First-principles data

Li₂Mg₃SnTe₂ (P3m1) by r2SCAN meta-GGA -> computed electronic band gap 1.10 eV
Cs₂HgThI₆ (Fm3̄m) by HSEsol -> computed electronic band gap 2.58 eV